DFT results

Zr<sub>4</sub>AlSiC<sub>2</sub> [Pm], under an applied pressure of 20 GPa / AM05 / N(E) within ~0.2 eV of E<sub>F</sub> 0.276 states/eV per atom